r²SCAN with HSE06 band edges run on tetragonal scheelite BiVO4 [I41/a], Bi on V's site, in the growth that favours it most (remark: further charges may be stable) finished: defect formation energy E^f for a mid-gap Fermi level = 1.93 eV
r²SCAN+rVV10 with HSE06 band edges run on Ba2GaGeN [P21/m], N vacancy, in the growth that favours it most (remark: further charges may be stable) finished: defect formation energy E^f for a mid-gap Fermi level = 0.16 eV
r²SCAN with HSE06 band edges run on bixbyite In2O3, substitutional W impurity at the In site, position 24d, fractional coordinates 0.28, 0, 0.25, growth limit with the lowest E_form for this defect (remark: further charges may be stable; Its formation energy is below zero at every Fermi level, so either the crystal takes up this defect in bulk, or a competing phase that would limit it isn't listed) finished: defect formation energy E^f for a mid-gap Fermi level = -3.71 eV
r²SCAN with HSE06 band edges run on ordered Sr0.75Ca0.25O [Cmmm], interstitial Ca, under the most favorable growth conditions for the defect (remark: further charges may be stable) finished: defect formation energy E^f for a mid-gap Fermi level = 1.70 eV